Simulation summary

compound, space group, theory, remark, result
AlTe, "P6_3/mmc, No. 194", HSE06 with spin–orbit coupling, -, Seebeck coefficient S of the undoped material at 900 K -48 μV/K
Ca3TeS2, "P-3m1, No. 164", r²SCAN with spin–orbit coupling, -, Seebeck coefficient S of the undoped material at 600 K -322 μV/K
MgZn4Te5, P3m1, r²SCAN with spin–orbit coupling, -, Seebeck coefficient S_c of the undoped material at 900 K -795 μV/K
W2MoS6, "P3m1, No. 156", HSE06 with spin–orbit coupling, -, Seebeck coefficient S of the undoped material at 600 K -212 μV/K
Bi2In2Se5, "P-3m1, No. 164", r²SCAN with spin–orbit coupling, "The undoped crystal's own electrons and holes change the coefficient by 10 μV/K or more up to 10²⁰ per cm³ at 300 K, up to 10²¹ at 600 K and up to 10²¹ at 900 K, and the second set's often at heavier doping and lower temperature too. Those values, of which some even have their sign reversed, hang on the overlap, and on giving electrons and holes the same relaxation time. r2SCAN can close a real gap. HSE06 gives these bands no gap", Seebeck coefficient S of the undoped material at 600 K 4 μV/K; Seebeck coefficient S of the undoped material at 900 K -3 μV/K
2H-WS2, P63/mmc, r²SCAN with spin–orbit coupling, "The undoped crystal's own electrons and holes change the coefficient by 10 μV/K or more up to 10¹⁸ per cm³ at 900 K, and the second set's often at heavier doping and lower temperature too. Those values hang on the gap, and on giving electrons and holes the same relaxation time. r2SCAN usually makes a gap too narrow. HSE06 gives these bands a gap of 1.51 eV", Seebeck coefficient S of the undoped material at 600 K -114 μV/K
ZnSb2O6, P42/mnm, r²SCAN with spin–orbit coupling, -, Seebeck coefficient S of the undoped material at 900 K -668 μV/K
hexagonal Laves phase HfAl2, -, r²SCAN with spin–orbit coupling, "The undoped crystal's own electrons and holes change the coefficient by 10 μV/K or more up to 10²¹ per cm³ at 300 K, up to 10²¹ at 600 K and up to 10²¹ at 900 K, and the second set's often at heavier doping and lower temperature too. Those values, of which some even have their sign reversed, hang on the overlap, and on giving electrons and holes the same relaxation time. HSE06 gives these bands no gap", "S_a (undoped, 600 K) 0 μV/K"